First-principles data

Within DFT-r2SCAN, Ir4Al3Si (space group Im-3m, No. 229) is found to have a net spin moment of 0.14 μ_B/atom.
TiSe3 (space group P21/m) was studied in r²SCAN+rVV10, where its D_calc equals 5.44 g cm⁻³, its decomposition energy (negative if stable) equals 11 meV atom⁻¹ and its atomisation energy per atom equals 4.22 eV atom⁻¹.
Within DD-r²SCANH with spin-orbit coupling, BeAl2SiAs4 (space group I-42m, No. 121) is found to have an energy by which the lowest direct gap exceeds the band gap with the DD-r2SCANH functional of 0.00 eV.
Within DFT-r2SCAN, Zr15N16 (space group Pmma, No. 51) is found to have an average volume per atom of 12.4 Å³/atom.
CsTaS2 (space group P6_3/mmc, No. 194) was studied in r²SCAN+rVV10, where its shear modulus equals 50 GPa and its Young's modulus of elasticity equals 125 GPa.
HfZrO4 (space group Pban) (ion: O, by: vacancy, directions: 3) was studied in HSE06 (on a learned potential's structures, which DFT didn't relax again where its forces were small, with any size correction from that potential's own relaxations, and in HSE06's lattice) (remark: here with no correction for the supercell's size), where its HSE06 migration energy for three-dimensional vacancy-mediated O diffusion equals 0.65 eV.
Within r²SCAN+rVV10, Ti3O (space group P-31c, No. 163) is found to have a net spin moment of 0.00 μ_B/atom.
Bi2SeS2 (space group C2/m) was studied in r²SCAN+D4, where its D_calc equals 6.62 g cm⁻³ and its decomposition energy (negative if stable) equals 42 meV atom⁻¹.
Ag2CdGeO4 (space group I-42m, No. 121) was studied in DFT-HSE06, where its theoretical lowest direct bandgap equals 1.33 eV.
Within DFT-r2SCAN, Mo3Ga2C (space group P4_132, No. 213) is found to have a net spin moment of 0.00 μ_B/atom.
Within DFT-HSE06, Cs2Hf7O15 (space group C2/m, No. 12) is found to have a theoretical band gap of 4.69 eV.
Li3GdN2 (space group Ia-3) was studied in r²SCAN+rVV10, where its E_f equals -0.92 eV atom⁻¹.
a (20-1)-oriented TiO2 surface (space group C2/m, No. 12) was studied in DFT-r2SCAN, where its surface formation energy equals 0.76 J/m2. As measured, TiO2 (rutile, P42/mnm) has a mean surface energy of 2.2 J/m² (anhydrous surface).
Within DFT-r2SCAN, Pd8CuSb2 (space group Immm) is found to have a bulk modulus B_0 of 154 GPa.
Within DFT-r2SCAN, RbCuZrS3 (space group Cmcm, No. 63) (elements: metals) is found to have a minimum site-exchange energy of two unlike atoms of 2.23 eV.
Within DFT-HSE06, ordered Sn0.25Ge0.25Si0.5 (space group I-42d, No. 122) is found to have a theoretical lowest direct bandgap of 1.21 eV and a theoretical band gap with SOC of 0.97 eV.